Calculated properties

an O vacancy with added H near the interface of amorphous HfO2 on monolayer WS2, 1.1 Å into the amorphous HfO2 from interface 1 | HISS (remark: one site in one model; a metastable level in HSE06; the passivant doesn't stay bonded at the defect; the same calculation in HSE06 missed its lab check) | transition level above valence band of monolayer WS2 (+2/+1): 0.13 eV